Computed values

| compound | system | functional | remark | result |
|---|---|---|---|---|
| amorphous Al2O3 with 7.2 OH per nm² | bis(tert-butylimido)bis(dimethylamido)molybdenum adsorbed, 2.22 nm² cell | transition-state theory on ωB97M-V//r²SCAN+rVV10 | not checked against measurements; includes a surface proton's move; one patch of a glass that a learned potential made; the slab has a lower form | Arrhenius desorption activation energy of the intact molecule at 250 °C 1.72 eV; common logarithm of k_des in s⁻¹ for the molecularly adsorbed species leaving intact at 150 °C 4.1; common logarithm of k_des in s⁻¹ for the molecularly adsorbed species leaving intact at 250 °C 8.0; common logarithm of k_des in s⁻¹ for the molecularly adsorbed species leaving intact at 350 °C 10.7; common logarithm of k_des in s⁻¹ for the molecularly adsorbed species leaving intact at 450 °C 12.6 |
| bare W(110) | (cyclopentadienyl)tris(dimethylamido)hafnium adsorbed on a full inhibitor layer of methanesulfonic acid (bound by MeSO3H → CH3SO3* + ½ H2; 6.1 per nm²), 1.48 nm² cell | transition-state theory on r²SCAN+rVV10 | not checked against measurements; with estimated vibrations | Arrhenius desorption activation energy of the intact molecule at 250 °C 0.73 eV; log10(ν_des / s⁻¹) for desorption of the intact molecule at 250 °C 19.1; common logarithm of k_des in s⁻¹ for the molecularly adsorbed species leaving intact at 150 °C 10.4; common logarithm of k_des in s⁻¹ for the molecularly adsorbed species leaving intact at 250 °C 12.1 |
| amorphous Si3N4 surface with 4.3 NH2 nm⁻² and 4.3 NH nm⁻² | tetrakis(dimethylamido)molybdenum adsorbed on a full inhibitor layer of acetic acid (bound by AcOH + NH2* → C2H3O2* + NH3; 4.3 per nm²), less one molecule per cell,, 1.16 nm² of surface per supercell | transition-state theory on optB88-vdW//r²SCAN+rVV10 | not checked against measurements; one patch of a glass that a learned potential made; the slab has a lower form; with estimated vibrations | Arrhenius desorption activation energy of the intact molecule at 250 °C 0.91 eV; common logarithm of k_des in s⁻¹ for the molecularly adsorbed species leaving intact at 150 °C 7.7; common logarithm of k_des in s⁻¹ for the molecularly adsorbed species leaving intact at 250 °C 9.8; common logarithm of k_des in s⁻¹ for the molecularly adsorbed species leaving intact at 350 °C 11.2 |
| amorphous HfO2 with 6.7 OH/nm² | bis(ethylcyclopentadienyl)ruthenium adsorbed on a full inhibitor layer of 3-hexyne (bound by hexyne + H* → C6H11*; 2.5 per nm²), less one molecule per cell,, 1.19 nm² of surface per supercell | transition-state theory on ωB97M-V//r²SCAN+rVV10 | not checked against measurements; crowded by its periodic images; one patch of a glass that a learned potential made; with estimated vibrations | Arrhenius desorption activation energy of the intact molecule at 250 °C 1.05 eV; common logarithm of k_des in s⁻¹ for the molecularly adsorbed species leaving intact at 150 °C 5.7; common logarithm of k_des in s⁻¹ for the molecularly adsorbed species leaving intact at 250 °C 8.1; common logarithm of k_des in s⁻¹ for the molecularly adsorbed species leaving intact at 350 °C 9.7 |
| amorphous SiO2 with 4.1 OH per nm² | bis(ethylcyclopentadienyl)ruthenium adsorbed on a full inhibitor layer of acetylacetone (enol) (bound by Hacac → C5H7O2* + H*; 0.7 per nm²), 1.45 nm² cell | transition-state theory on ωB97M-V//r²SCAN+rVV10 | not checked against measurements; one patch of a glass that a learned potential made; the slab has a lower form; with estimated vibrations | Arrhenius desorption activation energy of the intact molecule at 250 °C 1.01 eV; common logarithm of k_des in s⁻¹ for the molecularly adsorbed species leaving intact at 150 °C 6.2; common logarithm of k_des in s⁻¹ for the molecularly adsorbed species leaving intact at 250 °C 8.5; common logarithm of k_des in s⁻¹ for the molecularly adsorbed species leaving intact at 350 °C 10.1 |
| bare molybdenum(110) | bis(ethylbenzene)molybdenum adsorbed on a full inhibitor layer of acetic acid (bound by AcOH → C2H3O* + O* + ½ H2; 3.9 per nm²), 1.54 nm² of surface per supercell | transition-state theory on rev-vdW-DF2//r²SCAN+rVV10 | not checked against measurements; its electronic state is in doubt; with estimated vibrations | Arrhenius desorption activation energy of the intact molecule at 250 °C 0.99 eV; common logarithm of k_des in s⁻¹ for the molecularly adsorbed species leaving intact at 150 °C 6.7; common logarithm of k_des in s⁻¹ for the molecularly adsorbed species leaving intact at 250 °C 9.0; common logarithm of k_des in s⁻¹ for the molecularly adsorbed species leaving intact at 350 °C 10.5 |
| bare Co(0001) | bis(cyclopentadienyl)cobalt adsorbed on a full inhibitor layer of acetylacetone (enol) (bound by Hacac → C5H7O2* + ½ H2; 2.7 per nm²), 1.47 nm² cell | transition-state theory on rev-vdW-DF2//r²SCAN+rVV10 | not checked against measurements; with estimated vibrations | Arrhenius desorption activation energy of the intact molecule at 250 °C 0.48 eV; common logarithm of k_des in s⁻¹ for the molecularly adsorbed species leaving intact at 150 °C 10.8; common logarithm of k_des in s⁻¹ for the molecularly adsorbed species leaving intact at 250 °C 11.9; common logarithm of k_des in s⁻¹ for the molecularly adsorbed species leaving intact at 350 °C 12.6 |
| clean (100) surface of TiN | HCOOH adsorbed, 1.16 nm² of surface per supercell | transition-state theory on optB88-vdW//r²SCAN+rVV10 | not checked against measurements | Arrhenius desorption activation energy of the intact molecule at 250 °C 1.04 eV; common logarithm of k_des in s⁻¹ for the molecularly adsorbed species leaving intact at 150 °C 4.7; common logarithm of k_des in s⁻¹ for the molecularly adsorbed species leaving intact at 250 °C 7.1; common logarithm of k_des in s⁻¹ for the molecularly adsorbed species leaving intact at 350 °C 8.7; common logarithm of k_des in s⁻¹ for the molecularly adsorbed species leaving intact at 450 °C 9.8 |
| bare copper(111) | HfCl4 adsorbed on a full inhibitor layer of ethanol (bound by EtOH → C2H5O* + ½ H2; 4.7 per nm²), less one molecule per cell,, 1.48 nm² of surface per supercell | transition-state theory on optB88-vdW//r²SCAN+rVV10 | not checked against measurements; includes a rearrangement of the surface; the inhibitors move aside, over an unknown barrier; with estimated vibrations | Arrhenius desorption activation energy of the intact molecule at 250 °C 2.24 eV; common logarithm of k_des in s⁻¹ for the molecularly adsorbed species leaving intact at 150 °C -9.9; common logarithm of k_des in s⁻¹ for the molecularly adsorbed species leaving intact at 250 °C -4.8; common logarithm of k_des in s⁻¹ for the molecularly adsorbed species leaving intact at 350 °C -1.3 |
| wurtzite CoO(0001) with 5.7 bridging OH per nm² (a model of cobalt's native oxide) | tetrakis(dimethylamido)hafnium adsorbed on a full inhibitor layer of aniline (bound by aniline + OH* → C6H6N* + H2O; 3.6 per nm²), 1.40 nm² cell | transition-state theory on HSE06-D3(BJ)//r²SCAN+rVV10 | not checked against measurements; with estimated vibrations | Arrhenius desorption activation energy of the intact molecule at 250 °C 0.76 eV; common logarithm of k_des in s⁻¹ for the molecularly adsorbed species leaving intact at 150 °C 10.0; common logarithm of k_des in s⁻¹ for the molecularly adsorbed species leaving intact at 250 °C 11.8; common logarithm of k_des in s⁻¹ for the molecularly adsorbed species leaving intact at 350 °C 12.9 |
| bare ruthenium(0001) | RuO4 adsorbed on a full inhibitor layer of C6H6 (bound by C6H6 → C6H6*; 2.5 per nm²), 1.57 nm² of surface per supercell | transition-state theory on r²SCAN+rVV10 | not checked against measurements; with estimated vibrations | Arrhenius desorption activation energy of the intact molecule at 250 °C 2.16 eV; log10(ν_des / s⁻¹) for desorption of the intact molecule at 250 °C 17.2; common logarithm of k_des in s⁻¹ for the molecularly adsorbed species leaving intact at 150 °C -8.6; common logarithm of k_des in s⁻¹ for the molecularly adsorbed species leaving intact at 250 °C -3.6; common logarithm of k_des in s⁻¹ for the molecularly adsorbed species leaving intact at 350 °C -0.3 |
| a-MoO3 surface (4.1 OH nm⁻²) representing the native oxide of molybdenum | MoO2Cl2 adsorbed on a full inhibitor layer of butanethiol (bound by BuSH + OH* → C4H9S* + H2O; 4.1 per nm²), 1.46 nm² of surface per supercell | transition-state theory on optB88-vdW//r²SCAN+rVV10 | not checked against measurements; one patch of a glass that a learned potential made; with estimated vibrations | Arrhenius desorption activation energy of the intact molecule at 400 °C 0.62 eV; common logarithm of k_des in s⁻¹ for the molecularly adsorbed species leaving intact at 250 °C 10.4; common logarithm of k_des in s⁻¹ for the molecularly adsorbed species leaving intact at 400 °C 11.8; common logarithm of k_des in s⁻¹ for the molecularly adsorbed species leaving intact at 550 °C 12.6 |